DFT results

formula, space group, case, functional, Em for F vacancy migration (ML potential) [eV], F vacancy migration barrier for 3D diffusion (machine-learning potential) [eV]
orthorhombic CdTlNaF₆, Imm2, "ion: F, by: vacancy", the learned potential PET-MAD (on structures that it relaxed and DFT didn't), 0.08, 0.43